Calculated properties

- Ga$_{2}$O$_{3}$ in the amorphous phase, O atom (bonded to 3 Ga at 1.84 to 2.01 Å), quenched, defect-free, sample ID 4: r²SCAN (remark: such values missed their lab check; a learned potential made the glass) quadrupole coupling C_Q of ¹⁷O 5.79 MHz, field-gradient asymmetry η 0.59
- InGaZnO$_{4}$ in the amorphous phase, O atom (bonded to 2 In and 1 Zn; 3.69 Å from the defect) at an O vacancy (charge 0; the missing O was bonded to 1 In, 1 Ga and 1 Zn; nearest metals Ga at 1.7 Å, Zn at 1.8 Å, In at 2.4 Å, Zn at 3.2 Å and In at 3.4 Å): r²SCAN (remark: such values missed their lab check; a learned potential made the glass) quadrupole coupling C_Q of ¹⁷O 5.20 MHz, field-gradient asymmetry η 0.22
- non-crystalline In–Ga–Zn oxide with [In]:[Ga]:[Zn] = 1:1:2, O atom (bonded to 1 In and 2 Ga; 2.73 Å from the defect) at an O vacancy holding one H (charge +1; as H on metal; the missing O was bonded to 2 Ga and 1 Zn; nearest metals Ga at 1.7 Å, Ga at 1.9 Å, Zn at 2.0 Å, In at 3.2 Å and Zn at 3.4 Å): HSE06 on r2SCAN geometries (remark: such values missed their lab check; a learned potential made the glass) quadrupole coupling C_Q of ¹⁷O 6.49 MHz
- non-crystalline In–Ga–Zn oxide with [In]:[Ga]:[Zn] = 2:1:2, O atom (bonded to 1 In, 1 Ga and 2 Zn; 3.68 Å from the defect) at an O vacancy holding one H (charge +1; as H on metal; the missing O was bonded to 2 Ga and 1 Zn; nearest metals Ga at 1.8 Å, Zn at 2.1 Å, Ga at 2.3 Å, Zn at 2.9 Å and In at 3.2 Å): HSE06 on r2SCAN geometries (remark: such values missed their lab check; a learned potential made the glass) quadrupole coupling C_Q of ¹⁷O 3.48 MHz
- amorphous In-Zn mixed oxide with a molar In-to-Zn ratio of 1:1, O atom (bonded to 1 In and 3 Zn; 3.31 Å from the defect) at interstitial H (charge -1; as a hydroxyl; nearest metals Zn at 2.5 Å, In at 2.6 Å, In at 2.7 Å, Zn at 2.8 Å and In at 2.8 Å): HSE06 on r2SCAN geometries (remark: such values missed their lab check; a learned potential made the glass; it may ionize in a larger cell; metals trap two of the electrons, and in HSE06 such forms are almost never as stable as charge +1; includes a lasting rearrangement of the glass; the sign means little, as η is near 1) quadrupole coupling C_Q of ¹⁷O 2.45 MHz
- non-crystalline In–Ga–Zn oxide with [In]:[Ga]:[Zn] = 5:1:6, O atom (bonded to 1 In and 3 Zn at 1.98 to 2.09 Å), quenched, defect-free, sample ID 3: HSE06 on r2SCAN geometries (remark: such values missed their lab check; a learned potential made the glass; the sign means little, as η is near 1) quadrupole coupling C_Q of ¹⁷O -2.46 MHz
- non-crystalline In–Ga–Zn oxide with [In]:[Ga]:[Zn] = 1:3:2, O atom (bonded to 2 Ga and 1 Zn at 1.84 to 1.93 Å), quenched, defect-free, sample ID 4: HSE06 on r2SCAN geometries (remark: such values missed their lab check; a learned potential made the glass) quadrupole coupling C_Q of ¹⁷O 4.92 MHz
- amorphous In-Ga mixed oxide with a molar In-to-Ga ratio of 1:1, O atom (bonded to 1 In and 2 Ga; to 2 In and 2 Ga without the defect; 3.41 Å from the defect) at interstitial H (charge -1; as a hydroxyl; nearest metals In at 2.6 Å, In at 2.7 Å, Ga at 2.8 Å, In at 2.8 Å and In at 3.0 Å): r²SCAN (remark: such values missed their lab check; a learned potential made the glass; the structure isn't a minimum in HSE06; metals trap two of the electrons, and in HSE06 such forms are almost never as stable as charge +1; includes a lasting rearrangement of the glass) quadrupole coupling C_Q of ¹⁷O 3.82 MHz, field-gradient asymmetry η 0.85
- non-crystalline In–Ga–Zn oxide with [In]:[Ga]:[Zn] = 1:1:4, O atom (bonded to 2 In, 1 Ga and 1 Zn; 2.83 Å from the defect) at an O vacancy holding one H (charge -1; as H on metal; the missing O was bonded to 1 In and 3 Zn; nearest metals Zn at 1.6 Å, Zn at 1.8 Å, In at 2.0 Å, Zn at 2.1 Å and Zn at 3.5 Å): LAK on r2SCAN geometries (remark: such values missed their lab check; a learned potential made the glass; it may ionize in a larger cell; metals trap two of the electrons, and in HSE06 such forms are almost never as stable as charge +1) quadrupole coupling C_Q of ¹⁷O -2.53 MHz
- non-crystalline In–Ga–Zn oxide with [In]:[Ga]:[Zn] = 3:1:2, O atom (bonded to 2 In and 1 Zn; 3.60 Å from the defect) at an O vacancy (charge 0; the missing O was bonded to 1 In, 1 Ga and 2 Zn; nearest metals Ga at 1.8 Å, Zn at 1.9 Å, Zn at 2.4 Å, In at 2.5 Å and In at 3.4 Å): r²SCAN (remark: such values missed their lab check; a learned potential made the glass) quadrupole coupling C_Q of ¹⁷O 5.48 MHz, field-gradient asymmetry η 0.43
- amorphous In-Zn mixed oxide with a molar In-to-Zn ratio of 1:2, O atom (bonded to 4 Zn; 3.04 Å from the defect) at an O vacancy holding one H (charge +1; as H on metal; the missing O was bonded to 1 In and 3 Zn; nearest metals Zn at 1.6 Å, Zn at 2.3 Å, In at 2.3 Å, Zn at 2.9 Å and Zn at 3.6 Å): HSE06 on r2SCAN geometries (remark: such values missed their lab check; a learned potential made the glass; includes a lasting rearrangement of the glass) quadrupole coupling C_Q of ¹⁷O 2.49 MHz
- amorphous In-Ga-Zn oxide (In:Ga:Zn = 2:1:3), O atom (bonded to 2 In and 2 Zn; 2.43 Å from the defect) at an O vacancy holding one H (charge -1; as H on metal; the missing O was bonded to 2 In and 2 Zn; nearest metals Zn at 1.9 Å, In at 1.9 Å, Zn at 2.3 Å, In at 2.6 Å and Zn at 3.7 Å): r²SCAN (remark: such values missed their lab check; a learned potential made the glass; it may ionize in a larger cell; metals trap two of the electrons, and in HSE06 such forms are almost never as stable as charge +1) quadrupole coupling C_Q of ¹⁷O -1.48 MHz, field-gradient asymmetry η 0.80
- non-crystalline In–Ga–Zn oxide with [In]:[Ga]:[Zn] = 2:1:1, O atom (bonded to 2 In, 1 Ga and 1 Zn; 3.03 Å from the defect) at interstitial H (charge +1; as a hydroxyl; nearest metals Zn at 2.5 Å, In at 2.6 Å, In at 2.7 Å, In at 2.9 Å and In at 3.2 Å): r²SCAN (remark: such values missed their lab check; a learned potential made the glass) quadrupole coupling C_Q of ¹⁷O 3.85 MHz, field-gradient asymmetry η 0.59
- non-crystalline In–Ga–Zn oxide with [In]:[Ga]:[Zn] = 3:2:1, O atom (bonded to 2 In, 1 Ga and 1 Zn at 1.82 to 2.34 Å), quenched, defect-free, sample ID 1: HSE06 on r2SCAN geometries (remark: such values missed their lab check; a learned potential made the glass) quadrupole coupling C_Q of ¹⁷O -3.22 MHz
- non-crystalline In–Ga–Zn oxide with [In]:[Ga]:[Zn] = 3:1:1, O atom (bonded to 4 In; 3.29 Å from the defect) at an O vacancy holding one H (charge +1; as H on metal; the missing O was bonded to 2 In and 1 Zn; nearest metals In at 1.9 Å, In at 2.2 Å, Zn at 3.0 Å, Ga at 3.2 Å and In at 3.7 Å): r²SCAN (remark: such values missed their lab check; a learned potential made the glass; includes a lasting rearrangement of the glass) quadrupole coupling C_Q of ¹⁷O 1.76 MHz, field-gradient asymmetry η 0.11
- amorphous In-Zn oxide (In:Zn = 5:1), O atom (bonded to 3 In and 1 Zn; 3.00 Å from the defect) at interstitial H (charge -1; as H on metal; nearest metals In at 1.9 Å, In at 1.9 Å, Zn at 2.8 Å, Zn at 2.9 Å and In at 3.1 Å): LAK on r2SCAN geometries (remark: such values missed their lab check; a learned potential made the glass; usually not the lowest form at this charge; includes a lasting rearrangement of the glass) quadrupole coupling C_Q of ¹⁷O -1.71 MHz
- amorphous Ga-Zn mixed oxide with a molar Ga-to-Zn ratio of 1:1, O atom (bonded to 2 Ga and 1 Zn at 1.87 to 1.89 Å), quenched, defect-free, sample ID 2: r²SCAN (remark: such values missed their lab check; a learned potential made the glass) quadrupole coupling C_Q of ¹⁷O 4.93 MHz, field-gradient asymmetry η 0.10